HSE03+SOC predicts that the (110) surface plane of Sc2HfIn (#123) (9.2 Å film) (remark: doubtful: it includes the strain energy of another functional's geometry) has a surface energy of 1.24 J/m2.
hybrid DFT (HSE06) predicts that the (100) surface of CoNiCu (P4/nmm) (3.7 Å film) (remark: doubtful: it includes the strain energy of another functional's geometry) has a surface energy of 1.70 J/m2.
HISS+SOC predicts that the (100) surface plane of Ca2PtO4 (#55) (8.6 Å film) (remark: doubtful: it includes the strain energy of another functional's geometry) has a surface energy of 2.11 J/m2.
DFT (r2SCAN) predicts that the (11-20) surface of CoCuAl5 (R3m) (7.0 Å film) has a surface energy of 1.29 J/m2.
HISS predicts that the (010) surface plane of TaNb2Mo3 (#35) (11.4 Å film) (remark: doubtful: it includes the strain energy of another functional's geometry) has a surface energy of 2.93 J/m2.
r2SCAN+SOC predicts that the (0001) surface plane of Y2Pt6Si (#166) (5.8 Å film) (remark: doubtful: it includes the strain energy of another functional's geometry) has a surface energy of 1.08 J/m2.
LDA (VWN) gives the (110) surface plane of Ir8Cu (#139) (11.4 Å film) (remark: doubtful: it includes the strain energy of another functional's geometry) a surface energy of 3.41 J/m2.
r2SCAN+SOC predicts that the (110) surface of CaLaZnIn (F-43m) (10.7 Å film) (remark: doubtful: it includes the strain energy of another functional's geometry) has a surface energy of 0.80 J/m2.